[ωB97M-V/SMD//B3LYP-D4] the aqueous cleavage of the Si-N bond of Si(NH2)2F-NHSiH3 (a cluster model of silicon nitride) by H2O2 (keeping its O-O bond), 3 further explicit waters, etchant at 1 mol/L, associative path (remark: this method missed its lab check): electronic energy of the fourth transition state (hydrogen transfer) relative to the isolated reactants = -69.9 kJ/mol, E(adduct INT4) − E(separated reactants) = -71.4 kJ/mol, electronic energy of the fifth transition state relative to the separated reactants (Si-O forms) = -43.0 kJ/mol, ΔE_elec of the adduct Int5 relative to infinitely separated reactants = -118.0 kJ/mol, electronic energy of the sixth transition state relative to the separated reactants (H transfer) = -83.6 kJ/mol, electronic energy of the sixth intermediate relative to the separated reactants (adduct) = -93.4 kJ/mol